Computed values

Calculations on rhombohedral Sc2ZrRe3Os2 intermetallic in R-3m with r2SCAN meta-GGA yield a shear modulus of 53 GPa and a Young's modulus of 148 GPa.
Calculations on ZnSnP2 in Pmc21 with r2SCAN meta-GGA yield a shear modulus of 43 GPa and a Young's modulus of 108 GPa.
With r2SCAN+rVV10, we obtain for tetragonal CrGeTe2 in P4/mmm a shear modulus of 40 GPa and a Young's modulus of 99 GPa.
With r2SCAN meta-GGA, we obtain for orthorhombic ordered Hf1.5Zr0.5Si in Fmm2 a shear modulus of 106 GPa and a Young's modulus of 255 GPa.